{"compound": "[Fe(CH₂N₅)(H₂O)₅]⁺ in aqueous solution", "system": "octahedral, quintet, ligand bound by 1 ring N; ligand, in any protonation state: 5-aminotetrazolate", "method": "B3LYP-D4/C-PCM with 12 explicit outer waters", "mean bond length from Fe to the ligand's ring N [Å]": 2.184, "mean bond length from Fe to water [Å]": 2.172, "number of hydrogen bonds donated to the outer waters": 10, "number of hydrogen bonds accepted from the outer waters": 5}
{"compound": "aqueous-phase [Fe(C₂H₃N₃)(H₂O)₅]3+", "system": "octahedral, sextet, ligand bound by 1 ring N, protonated at ring N; ligand, in any protonation state: 1,2,3-triazole", "method": "B3LYP-D4/C-PCM with 12 explicit outer waters", "mean bond length from Fe to the ligand's ring N [Å]": 2.137, "mean bond length from Fe to water [Å]": 2.034, "number of hydrogen bonds donated to the outer waters": 11, "number of hydrogen bonds accepted from the outer waters": 1}